Calculated properties

Compound  Symmetry  System  Functional  Remark  Result
HfO<sub>2</sub> in the tetragonal P42/nmc phase with 6.25% tin substitution on the cation sublattice  -  lattice-matched to the polar phase's (111) plane under +2% biaxial strain, own minimum-energy orientation, cation disorder from a single Hf<sub>30</sub>Sn<sub>2</sub>O<sub>64</sub> SQS  DFT (r2SCAN)  not checked against measurements; the tetragonal cell is distorted, and is tetragonal only on average  shortest edge of the pseudocubic cell 5.089 Å; middle edge of the pseudocubic cell 5.096 Å; longest edge of the pseudocubic cell 5.235 Å
one Na atom on a free-standing octahedral (1T) HfS<sub>2</sub> monolayer missing one S atom from the upper face and a nearest S atom from the lower face  -  -  rev-vdW-DF2 on r2SCAN+rVV10 geometries  the same calculation in r2SCAN+rVV10 missed its lab check  binding energy (at its deepest site, against the free atom, positive if bound) 2.03 eV; energy relative to the free atom (at the transition state for passing through) 0.28 eV; energy relative to an adatom on the pristine sheet (at its deepest site) 0.24 eV; energy relative to an adatom on the pristine sheet (at the transition state for passing through) 2.54 eV
wurtzite ZnO with Cd on 16.7% of the cation sites  -  stress-free, one quasi-random Zn40Cd8O48 cell  DFT (r2SCAN)  the same calculation in r2SCAN+rVV10 missed its lab check  optical permittivity perpendicular to c 4.73; optical permittivity along c 4.76
H-terminated Si(111) with one H per top-layer Si atom  -  etch step (*Si)SiH(OH)2 + HF(g) + H2O(g) → *SiH + H2O(g) + SiHF(OH)2(g) (HF breaking the last Si-Si back bond, with H2O as the proton's relay), 1.15 nm² surface cell  r2SCAN+rVV10  -  zero-point correction to the activation barrier (from the adsorbed state) -0.05 eV; zero-point correction to the transition-state energy (relative to the separated reactants) 0.16 eV; zero-point correction to the co-adsorption energy of both molecules before reaction 0.21 eV; zero-point correction to the reaction energy (from the separated reactants to the separated products) 0.01 eV
amorphous In-Ga-Zn oxide (In:Ga:Zn = 3:1:2)  -  O atom (bonded to 3 Ga; 2.87 Å from the defect) at an O vacancy holding two H (charge 0; as two H on metals; the missing O was bonded to 2 In and 1 Ga; nearest metals Ga at 1.8 Å, In at 2.1 Å, In at 2.4 Å, Ga at 3.4 Å and Zn at 3.5 Å)  HSE06 on r2SCAN geometries  such values missed their lab check; a learned potential made the glass  quadrupole coupling C_Q of ¹⁷O 6.33 MHz
atomic Si adsorbed on Ru(0001) precovered with 11.8 F per nm²  -  1.02 nm² cell  r2SCAN+rVV10//rev-vdW-DF2  the same calculation in rev-vdW-DF2 missed its lab check on clean surfaces  formation energy (against SiH4(g) and H2(g)) 0.15 eV; change in adsorption energy from the clean surface (positive if weaker) 1.45 eV
HfN  Fm-3m  Pt on Hf's site, rich limits set by the pure elements or spontaneous vacancies, ignoring other compounds  optB86b-vdW on r2SCAN geometries  not checked against measurements  solution energy (Hf-rich, Pt from bulk Pt) 4.68 eV; solution energy (N-rich, Pt from bulk Pt) 3.02 eV
TaN  P-6m2  dissolved Mo, rich limits set by the pure elements or spontaneous vacancies, ignoring other compounds  DFT (r2SCAN)  this method missed its lab check  equilibrium activation energy of diffusion by Ta vacancies, from its most stable site (Ta-rich) 7.12 eV; equilibrium activation energy of diffusion by Ta vacancies, from its most stable site (N-rich) 4.46 eV